Computed values

GdZn2 [P6/mmm]; PBE; density: 7.65 g/cm³; energy above competing phases: 5 meV/atom; cohesive energy: 2.35 eV/atom; states at Fermi level: 0.85 per eV per atom
Au2LaSb [R-3m], non-spin-polarized; r²SCAN; density: 11.14 g/cm³; cohesive energy: 4.14 eV/atom; states at Fermi level: 0.356 per eV per atom
MoN [P63/mmc]; r²SCAN; density: 9.05 g/cm³; cohesive energy: 5.52 eV/atom; states at Fermi level: 0.73 per eV per atom [measured: MoN (hexagonal): density 9.18 g/cm³ (theoretical (full) density)]
CuF6Pd2 [P21/c]; r²SCAN; density: 5.52 g/cm³; energy above competing phases: 20 meV/atom; cohesive energy: 3.46 eV/atom
AgF6HgRb2 [I4/m]; r²SCAN; density: 5.54 g/cm³; energy above competing phases: 5 meV/atom; cohesive energy: 3.12 eV/atom
Eu2TiO3Br [P4/nmm]; PBE; density: 6.37 g/cm³; energy above competing phases: 77 meV/atom; cohesive energy: 5.52 eV/atom; states at Fermi level: 0.44 per eV per atom
B4Mn2Ta [Immm]; r²SCAN; density: 8.99 g/cm³; energy above competing phases: -13 meV/atom; cohesive energy: 6.20 eV/atom; states at Fermi level: 0.24 per eV per atom
F3FeFr [C2/m]; r2SCAN+U; density: 6.25 g/cm³; energy above competing phases: -3 meV/atom
C7I2O3Sr2 [Amm2]; r2SCAN+rVV10; density: 3.72 g/cm³; cohesive energy: 6.19 eV/atom
Ag4As2Sr [R-3m]; PBE; density: 7.41 g/cm³; energy above competing phases: 22 meV/atom; cohesive energy: 2.84 eV/atom; states at Fermi level: 0.10 per eV per atom
AuInTb [P63mc]; r²SCAN; density: 11.21 g/cm³; energy above competing phases: 76 meV/atom; states at Fermi level: 0.60 per eV per atom
Lu2O7Pb2 [Fd-3m]; r²SCAN; density: 9.89 g/cm³; cohesive energy: 5.36 eV/atom
KVSb [P4/nmm]; r²SCAN; density: 3.96 g/cm³; energy above competing phases: 76 meV/atom; cohesive energy: 3.06 eV/atom; states at Fermi level: 0.31 per eV per atom
Bi2TeS2 [C2/m]; r2SCAN+D4; density: 7.05 g/cm³; energy above competing phases: 81 meV/atom
AgO4Pt3 [Pm-3n]; r²SCAN; density: 13.17 g/cm³; cohesive energy: 4.36 eV/atom; states at Fermi level: 0.216 per eV per atom
Cu2HfLi2S4 [I-42m]; PBE; density: 4.02 g/cm³; cohesive energy: 4.20 eV/atom
brannerite-type MgO6V2; r2SCAN+U; density: 3.66 g/cm³; energy above competing phases: -4 meV/atom
CrO4Sb [I41md]; r2SCAN+U; density: 6.08 g/cm³; energy above competing phases: -120 meV/atom
CuTa3S6 [C2/m]; r²SCAN; density: 6.81 g/cm³; energy above competing phases: 27 meV/atom; cohesive energy: 5.64 eV/atom; states at Fermi level: 0.49 per eV per atom
CsSnCl3 [R3c]; r2SCAN+rVV10; density: 3.54 g/cm³; energy above competing phases: 12 meV/atom; cohesive energy: 3.35 eV/atom [measured: CsSnCl3 (monoclinic, P21/c): density 3.45 g/cm³ (single crystal, directly measured density)]
AlCaO4Pr [I4mm]; r²SCAN; density: 5.44 g/cm³; energy above competing phases: 18 meV/atom
BSTi2 [P63/mmc]; PBE; density: 4.32 g/cm³; energy above competing phases: 88 meV/atom; cohesive energy: 6.07 eV/atom; states at Fermi level: 0.58 per eV per atom
β-As2Te3 [R-3m]; r2SCAN+rVV10; density: 6.24 g/cm³; energy above competing phases: 17 meV/atom; cohesive energy: 2.72 eV/atom [measured: As2Te3 (C2/m): cohesive energy 2.64 eV per atom (heats of formation); As2Te3 (monoclinic, C2/m): density 6.25 g/cm³]
O4TcTl [I41/amd]; r²SCAN; density: 4.97 g/cm³; energy above competing phases: 25 meV/atom; cohesive energy: 4.73 eV/atom
Be2Ni3Zr [P6/mmm]; r²SCAN; density: 6.93 g/cm³; energy above competing phases: 10 meV/atom; cohesive energy: 4.99 eV/atom; states at Fermi level: 0.46 per eV per atom
InPt2Y2 [P4/mbm]; PBE; density: 10.15 g/cm³; cohesive energy: 5.44 eV/atom; states at Fermi level: 0.64 per eV per atom
AlNbO4 [Cmcm]; PBE; density: 4.17 g/cm³; energy above competing phases: 140 meV/atom; cohesive energy: 6.51 eV/atom
BaF8Sc2 [Fm-3m]; r²SCAN; density: 2.13 g/cm³; energy above competing phases: 236 meV/atom; cohesive energy: 5.57 eV/atom
BaCuO2 [Cmcm]; r2SCAN+rVV10; density: 6.07 g/cm³; cohesive energy: 4.91 eV/atom
CoF4Fe2O2 [P21]; r2SCAN+U; density: 4.56 g/cm³; energy above competing phases: 19 meV/atom
Ag2MnSnTe4 [I-42m]; r²SCAN; density: 5.66 g/cm³; energy above competing phases: 2 meV/atom; cohesive energy: 2.93 eV/atom
MgOsSi [Pnma]; r²SCAN; density: 8.69 g/cm³; energy above competing phases: -92 meV/atom; cohesive energy: 5.21 eV/atom; states at Fermi level: 0.36 per eV per atom